DFT results

Within r²SCAN+rVV10, a surface Al atom (bonded to 7 Al, and to F of the adsorbate; 0.3 Å above the adsorbate-free surface's top heavy atom) beside intact adsorbed WF6 on bare Al(111) surface (coverage 0.91 × 10¹⁴ cm⁻²) (remark: partly dissociated, with a bond stretched by over 18%; at best metastable, as a reacted form is lower) is found to have a d$_{min}$(Al–Al) of 2.79 Å, a longest Al-Al bond distance of 2.98 Å and a surface–adsorbate Al–F bond length of 1.81 Å.